Calculated properties

Mn2Fe2Pt5Ni7 in P2 was studied in PET-OMat-S (machine-learned potential), where its ΔE<sub>f</sub> equals -0.2 eV atom⁻¹.